Calculated properties

According to r²SCAN on HSE06 geometries, interstitial H next to interstitial O in alpha-quartz SiO2 (P3221) (charge 0, spin 1/2, about C1 symmetry, nucleus: Si with 5 O at 1.63 to 1.95 Å, 1.95 Å from the atom with the most spin) (remark: the isotropic part lacks core polarization) has an isotropic HFCC of ²⁹Si of 21.1 MHz and an anisotropic part b of the silicon-29 hyperfine interaction (where A∥ = a + 2b) of -0.71 MHz.
According to r²SCAN+rVV10, a freestanding (011)-oriented ZrO$_{2}$ thin film 8 cation layers thick, cut from the ferroelectric orthorhombic Pca2_1 phase (polar axis c, bare, faces named by its polarization as cut) (remark: not checked against measurements; the film left that phase as it relaxed, and what it became depends on the search) has a cation sublattice layer spacing L1–L2 (L1 at the positive face of the polarization P) of 1.130 Å, a cation sublattice layer spacing L2–L3 (L1 at the positive face of the polarization P) of 2.514 Å, a cation sublattice layer spacing L3–L4 (L1 at the positive face of the polarization P) of 1.276 Å, a cation sublattice layer spacing L4–L5 (L1 at the positive face of the polarization P) of 2.417 Å, a cation sublattice layer spacing L5–L6 (L1 at the positive face of the polarization P) of 1.279 Å and a cation sublattice layer spacing L6–L7 (L1 at the positive face of the polarization P) of 2.510 Å.
At the PBE0-D3(BJ) level, gaseous Ga(NH2)3 shows a molecular dipole moment of 0.63 D, an ε$_{HOMO}$ of -6.88 eV, a computed energy difference between the LUMO and the HOMO of 6.26 eV, a ZPVE of 199.6 kJ mol⁻¹, a standard absolute molar entropy, 298 K of 335 J/(mol K) and a harmonic frequency of the strongest IR band of 316 cm-1.
According to r²SCAN with HSE06 band edges, interstitial platinum in 4H-silicon carbide (remark: a lower state may be missing; spin-orbit coupling matters here, and is left out; less sure for a partly filled d or f shell; the host's gap may be too narrow) has a (2+/+) charge transition level above the VBM of 0.82 eV, a (2+/+) charge transition level below the CBM of 2.32 eV, a (+/0) charge transition level above the VBM of 1.16 eV and a donor ionization energy (+/0) of 1.98 eV.